Calculated properties

W on Hf's site next to a vacancy of O in HfZrO4 in Pc (an ordered alloy, in its lowest form at each charge) was studied in HSE (remark: not checked against measurements), where its algebraically smallest eigenvalue of Pij, the elastic dipole tensor, in the +4 charge state with EF at the valence-band edge (positive if the crystal expands) equals -10.7 eV, its intermediate principal value of the elastic dipole tensor (positive = expansive) for charge state +4, Fermi level at the VBM equals 2.3 eV and its largest principal value of the elastic dipole tensor in charge state +4 with the Fermi level at the VBM (positive for lattice expansion) equals 12.1 eV. gaseous B(allyl)Cl2 (name: (allyl)dichloroborane) was studied in binary-encounter-Bethe (BEB) theory on G0W0 levels//ωB97X-D3(BJ) (remark: not checked against measurements), where its total ionization cross section at an incident electron energy of 12 eV equals 0.311 Å², its total ionization cross section at an incident electron energy of 15 eV equals 1.99 Å², its total ionization cross section at an incident electron energy of 20 eV equals 5.76 Å², its total ionization cross section at an incident electron energy of 30 eV equals 11.2 Å², its total ionization cross section at an incident electron energy of 50 eV equals 15.5 Å² and its total ionization cross section at an incident electron energy of 70 eV equals 16.3 Å². The band of the wag of NH2 bonded to Hf (mixed with the bend of NH bonded to Hf and Si; one mode per cell) at the reacting site after the step N-H* + N-Hf(NH2)3* → (N)2Hf(NH2)2* + NH3 (earlier: HfCl4 binds at N-H and loses Cl as HCl, then NH3 replaces the grafted group's Cl with NH2, releasing HCl (three times)) on β-Si3N4(0001) with 6.0 NH2 and 6.0 NH per nm² (1.5 nm² cell) was studied in GGA-PBEsol (remark: not checked against measurements; the product may have lower forms; less sure, as it couples to atoms that were held), where its IIR per cell (E ⊥ surface) equals 1.7 km/mol. Within r²SCAN, an O atom (bonded to 2 In and 1 Zn at 1.91 to 2.12 Å) in amorphous In-Zn mixed oxide with a molar In-to-Zn ratio of 1:2 (pristine, quenched model 4) (remark: such values missed their lab check; a learned potential made the glass) is found to have a C_Q(¹⁷O) of 5.57 MHz and an asymmetry parameter of the nuclear quadrupole interaction of 0.55. A C atom (in CO; bonded to O, and to 3 Cu of the surface) of the adsorbed product of the step Ni(CO)4 → Ni(CO)3* + CO* on bare Cu(111) (coverage 1.14 per nm²) was studied in r2SCAN ΔSCF on r2SCAN+rVV10 geometries (remark: not checked against measurements; the product may have lower forms), where its C 1s CLS with the bare substrate's work function added, vs. gaseous Ni(CO)4 (C site bonded to O and Ni) equals -3.55 eV, its initial-state part of the C 1s shift (relative to C bonded to O and Ni in gaseous Ni(CO)4, after adding the adsorbate-free surface's work function) equals 0.16 eV and its final-state (screening) part of the C 1s shift (relative to C bonded to O and Ni in gaseous Ni(CO)4, after adding the adsorbate-free surface's work function) equals -3.71 eV. A Zn atom (bonded to 4 O; 3.36 Å from the defect) at an O vacancy with one H 4.0 Å away (charge -1; as H on metal; the missing O was bonded to 2 In and 1 Ga; the metals nearest to the vacant site are Zn at 1.7 Å, In at 2.0 Å, In at 2.5 Å, Zn at 3.0 Å and Ga at 3.5 Å) in amorphous InGaZnO4 (cooled at 270 K/ps) was studied in r²SCAN (remark: such values missed their lab check; a learned potential made the glass; it may ionize in a larger cell; metals trap two of the electrons, and in HSE06 such forms are almost never as stable as charge +1), where its electric quadrupole interaction constant C_Q(⁶⁷Zn) equals 24.3 MHz and its asymmetry parameter of the nuclear quadrupole interaction equals 0.55. a single Al adatom at a close-packed step on the Nb(110) surface was studied in transition-state theory on RPBE with PBEsol's prefactor (remark: the same calculation in r2SCAN+rVV10 missed its lab check on barriers; the slab's magnetism may be an artefact), where its per-path rate constant for hopping along the foot of the step at 25 °C equals 1.5e+06 s⁻¹, its per-path rate constant for hopping along the foot of the step at 100 °C equals 3e+07 s⁻¹, its per-path rate constant for hopping along the foot of the step at 250 °C equals 9.1e+08 s⁻¹ and its per-path rate constant for hopping along the foot of the step at 400 °C equals 6e+09 s⁻¹. Within RPBE//rev-vdW-DF2, AlCl3 on RuAl(100), Al-terminated, precovered with acac (2.5 nm⁻²) (1.61 nm² cell, acac: acetylacetonate) (remark: the same calculation in rev-vdW-DF2 missed its lab check on clean surfaces; the clean surface's cell may differ in width; it binds differently on the clean surface) is found to have a shift in adsorption energy vs. the clean surface (positive if weaker) of 0.99 eV. A defect pair of an interstitial N atom and a Si-on-C antisite defect (N_i–Si_C) in 4H-SiC (4H polytype, charge +1, C1 symmetry, local vibrational mode: the 2nd highest of 5, in a phonon gap) was studied in r²SCAN (remark: its lab check passed, but had no case like this), where its harmonic frequency ω equals 709 cm-1, its harmonic frequency with the defect's ²⁸Si replaced by ³⁰Si equals 706 cm-1 and its harmonic wavenumber for ¹²C → ¹³C isotopic substitution at a site 2.10 Å from the Si atom of the defect equals 704 cm-1. Within HSE06-D3(BJ)//r2SCAN+rVV10, the reaction Sb(CH3)3(g) → Sb(CH3)2* + CH3* (dissociative adsorption) at the two atoms of one dimer (bare As and bare As) on GaAs (001) (clean, c(4x4) beta reconstruction) (central dimer of the block, 1.28 nm² surface cell) (remark: not checked against measurements; one fragment hasn't reached its own site; other bonds change too) is found to have an energy change on going from the separated reactants to the product of -0.01 eV. Within rev-vdW-DF2, WF6 on clean Re(0001) (molecularly adsorbed at 0.95 per nm²) (remark: partly dissociated, with a bond stretched by over 18%; at best metastable, as a reacted form is lower in r2SCAN+rVV10) is found to have a shortest W(adsorbate)-Re(surface) bond length of 2.59 Å. The reaction Ta-N + H2 → Ta-H + H-N of one molecule with one Ta-N bond in a-Ta3N5 (one bond chosen as representative, 2.18 Å long, coordination 6 N at the attacked Ta and 3 Ta at the leaving N, angles to the bond at that N 92° and 95°) was studied in r2SCAN on r2SCAN+rVV10 geometries (remark: barely checked against measurements; a learned potential made the glass; probably about 0.2 eV too low, to judge by coupled cluster on molecules; the search is unsure in glasses with a metal; the attacked bond doesn't fully break), where its TS energy (relative to the isolated molecule and bare glass) equals 2.12 eV. Pt migration by the vacancy mechanism in Ni2Al3 in P-3m1 (on Ni's site, paired with a vacancy of Ni, rich limits set by the pure elements or spontaneous vacancies, ignoring other compounds) was studied in RPBE on r2SCAN geometries (remark: the same calculation in r2SCAN missed its lab check; diffusion in real samples may be far faster), where its diffusion activation energy at the equilibrium vacancy concentration under Ni-rich conditions equals 4.30 eV and its diffusion activation energy at the equilibrium vacancy concentration under Al-rich conditions equals 2.82 eV. Si–O scission (cluster: Si(CH3)2(OH)-OSi(OH)3, model for: low-k SiCOH, etchant: aq. F⁻) (3 additional explicit H₂O, etchant at 1 mol L⁻¹, associative reaction path) was studied in r2SCAN-D4/SMD//B3LYP-D4 (remark: this method missed its lab check; the change with temperature is unreliable), where its common logarithm of the transition-state theory (TST) rate per bond per second in 1 molar etchant at 80 °C equals 1.3. an N vacancy close to the Si3N4/Al0.25Ga0.75N interface for the two polar orientations of Al0.25Ga0.75N (5.9 Å into the Al0.25Ga0.75N from interface 2, the N face, (000-1), of Al0.25Ga0.75N against Si3N4, total charge +1, reaction: the N vacancy + H2 → 2 H on its cations) was studied in HISS (remark: one path at one site in one model; not checked against measurements), where its reverse barrier equals 2.41 eV. Within r2SCAN with a full core hole, an O atom (neighbours Ga at 1.84 Å (which has 4 O), Zn at 1.92 Å (4 O), In at 2.20 Å (6 O)) in amorphous In-Ga-Zn-O (In:Ga:Zn = 2:2:1) (quenched structure 7, no defects, broadening of 1 eV, energy axis shifted so the ZnO peak matches experiment) (remark: not checked against measurements; a learned potential made the glass) is found to have an O K-edge absorption cross section at the 1st of 3 peaks of 1.03 Mb, an O K-edge XAS peak cross-section (peak 2 of 3) of 0.84 Mb and a photoabsorption cross-section σ at the 3rd of 3 O K-edge peaks of 0.53 Mb. Experiment gives Si2 Ti1 (Fddd) a work function of 3.95 eV. Within r²SCAN, a (011)-oriented Si2 Ti1 surface in #63 (C49 structure, axes a < c < b, 15.5 Å slab, relaxed in the 1×1 cell, a corrugated cut whose sides interlock by 0.40 Å, with Si outermost on both sides) is found to have a work function φ of 4.6 eV. The etch step (*Si)2(*SiCl)SiCl + F(g) → (*Si)2SiClF + *SiCl• (F• breaking the Si-Si dimer bond) on Si(100)-(2×1), with one Cl on each dimer atom (1.18 nm² cell) was studied in HSE06-D3(BJ)//r2SCAN+rVV10 (remark: not checked against measurements), where its energy change from the separated reactants to the product equals -3.56 eV. A defect pair of S at a substitutional site and O at a substitutional site (S_C–O_C) in diamond (C) (charge +1, spin 1/2, about Cs symmetry, nucleus: C with 4 C at 1.53 to 1.55 Å, 2.34 Å from the atom with the most spin) was studied in r2SCAN on HSE06 geometries (remark: in a test radical the isotropic part was over 25% off the all-electron value), where its carbon-13 contact hyperfine coupling equals 22.6 MHz and its ¹³C anisotropic hyperfine parameter b (A∥ = a + 2b) equals 2.62 MHz. a short-circuited Mo(110)/wurtzite Al0.67Sc0.33N(0001)/Mo(110) capacitor (8 cation planes thick, ordered alloy with zigzag chains of the rarer cation, bcc Mo strained to fit the film, single domain, with 1/3 F added for each outermost cation at its top interface, polarized toward the top interface) was studied in TASK on r2SCAN+rVV10 geometries (remark: not checked against measurements), where its internal electric field along the film normal (positive along the polarization) equals 2.3 MV/cm. amorphous In-Ga-Zn oxide (In:Ga:Zn = 5:1:6) (defect-free) was studied in HSE06 ΔSCF on r2SCAN geometries (remark: such values missed their lab check; a learned potential made the glass), where its mean O 1s minus Ga 2p BE difference, change relative to crystalline β-Ga2O3 (average of 7 quenched samples) equals -0.45 eV, its change in the mean binding-energy difference O 1s minus Ga 2p relative to crystalline β-Ga2O3, lowest of 7 quenched samples equals -0.55 eV, its change in mean BE difference (O 1s minus Ga 2p) relative to crystalline β-Ga2O3, upper extreme of 7 quenched samples equals -0.26 eV, its 1σ dispersion over 7 quenched configurations of the change in the site-averaged BE difference, O 1s minus Ga 2p equals 0.1 eV, its shift of the mean BE(O 1s) − BE(In 3d) versus crystalline In2O3, averaged over 7 quenched samples equals -0.06 eV and its Δ(mean ΔBE O 1s − In 3d) vs crystalline In2O3, lowest among 7 quenched samples equals -0.11 eV. Within r2SCAN+rVV10//rev-vdW-DF2, the reaction Mo(PhMe)2* → Mo(PhMe)* + PhMe* on Mo(110) precovered with 1.1 PhMe per nm² (periodic surface cell of 1.75 square nanometres) (remark: the same calculation in rev-vdW-DF2 missed its lab check on clean surfaces' barriers; the barrier may be far too high, as the path may not begin at the reactant's lowest pose; the path may rise further; only an estimate, as no saddle converged) is found to have an intrinsic activation energy of the surface step, from the adsorbed reactant of 1.14 eV. A Sc dopant on a Hf site (Sc_Hf) in Hf1 O2 in #29 (charge 0, spin 1/2, about C1 symmetry, nucleus: O with 1 Sc at 2.16 Å and 2 Hf at 2.24 to 2.25 Å, with the most spin) was studied in HSE (remark: a lower, rearranged state exists; the electron may be partly the host's own), where its p-projected spin magnetization within the atom's PAW sphere equals 0.662 electrons. Within r2SCAN+rVV10, a short-circuited TiN(111)/Al0.67Sc0.33N(0001)/TiN(111) capacitor with a wurtzite film and Ti-terminated electrodes (8 cation planes thick, ordered alloy with zigzag chains of the rarer cation, rock-salt TiN strained to fit the film, abrupt single-domain model, with 1 N removed and 1 O added for each outermost cation at its top interface, polarized away from the top interface) (remark: not checked against measurements; the electrode is strained by up to 5.6%; includes any change in the interface's reconstruction) is found to have an energy of replacing N at the stoichiometric interface, relative to N2 and O2 at 0 K, uncorrected of -1.89 eV per N replaced. In2O3 (Ia-3) with Ti on 1.56% of the In sites (4.8×10²⁰ cm⁻³) (periodic array of neutral dopants, site beside 6 O, at the undoped r2SCAN lattice, site symmetry 2, no spin-orbit coupling) was studied in LAK on r2SCAN geometries (remark: not checked against measurements; another form is close in energy, and other methods may prefer it), where its shift of the valence band maximum on doping, referenced to the host atomic cores equals -0.017 eV, its spectral weight PKm(k) of the valence band edge state equals 96 %, its VBM weight on Ti equals 0.0 %, its dopant-induced CB edge shift (host-core reference) equals 0.022 eV, its retained spectral weight at the conduction band minimum (CBM) equals 99 % and its Ti contribution to the conduction band minimum equals 0.3 %. Diffusion of Sn-site Ge via Sn vacancies in rutile SnO2 in #136 (path: the lowest for long-range travel, charge -4) was studied in r²SCAN (remark: depends on the cell's size; not checked against measurements), where its E_mig equals 2.70 eV. Within RPBE//rev-vdW-DF2, SiCl4 adsorbed on Co/Si-terminated CoSi(100) precovered with 1.9 (Cp) per nm² (1.56 nm² cell) (remark: the same calculation in rev-vdW-DF2 missed its lab check on clean surfaces; the clean surface's cell may differ in width) is found to have a shift in adsorption energy vs. the clean surface (positive if weaker) of 0.09 eV. An O atom (bonded to 3 Ga; 2.70 Å from the defect) at an O vacancy holding one H (charge +1; as H on metal; the missing O was bonded to 3 Ga; nearest metals Ga at 1.8 Å, Ga at 1.9 Å, Ga at 2.2 Å, Ga at 3.6 Å and Ga at 3.8 Å) in amorphous In-Ga mixed oxide with a molar In-to-Ga ratio of 1:5 was studied in r²SCAN (remark: such values missed their lab check; a learned potential made the glass), where its C_Q(¹⁷O) equals 5.97 MHz and its asymmetry parameter of the nuclear quadrupole interaction equals 0.51. Within r2SCAN-D4//ωB97X-D3(BJ), the gas-phase protolytic ligand exchange SiH2(N(CH3)2)(OH) + H2O → SiH(N(CH3)2)(OH)2 + H2 is found to have a H(products) − H(reactants) at 298 K of -113.8 kJ mol⁻¹. Within r2SCAN on HSE06 geometries, a defect pair of a Ti dopant on a Hf site and a F dopant on an O site (Ti_Hf–F_O) in hafnon (HfSiO4) (charge 0, spin 1/2, about Cs symmetry, nucleus: Si with 4 O at 1.62 to 1.63 Å, 3.45 Å from the atom with the most spin) (remark: the isotropic part lacks core polarization) is found to have a ²⁹Si Fermi contact term of -6.97 MHz and a ²⁹Si dipolar hyperfine coupling T (A∥ = a_iso + 2T) of -0.70 MHz. a short-circuited TiN(111)/AlN(0001)/TiN(111) capacitor with a wurtzite film and Ti-terminated electrodes (8 cation planes thick, rock-salt TiN strained to fit the film, abrupt single-domain model, with 1 N added for each outermost cation at its top interface) was studied in RPBE on r2SCAN+rVV10 geometries (remark: not checked against measurements; an electrode reconstructed; such voltages were far off in lab checks, mostly with the wrong sign), where its built-in bias from the top-minus-bottom electron barrier difference at zero electric displacement equals 0.99 V. Within PBEsol on HSE06 geometries, a defect pair of an interstitial H atom and a La dopant on an Al site (H_i–La_Al) in alpha-Al2O3 in #167 (charge 0, spin 1/2, about C1 symmetry, nucleus: Al with 6 O at 1.86 to 1.98 Å and 1 H at 1.90 Å, 1.9 Å from the atom with the most spin) (remark: this charge is never the stable one; the isotropic part lacks core polarization) is found to have an a_iso(²⁷Al) of -16.9 MHz and a ²⁷Al dipolar hyperfine coupling b (A∥ = a_iso + 2b) of 3.51 MHz.